Simulation summary

tantalum niobium tungsten sulfide (TaNbW$_{2}$S$_{8}$) [Pmm2], +4.5% biaxial strain in the (010) plane by PBE+D3(BJ) (remark: doubtful) => DOS near E$_{F}$ (about ±0.4 eV) 0.398 states/eV per atom
Si$_{11}$C [Pm], +0.5% biaxial strain in the (001) plane by DFT (PBE) => DOS near E$_{F}$ (about ±0.4 eV) 0.065 states/eV per atom, energy relative to the unstrained structure 0.570 meV atom⁻¹, half-trace of the in-plane stress tensor (compression negative) 1.038 GPa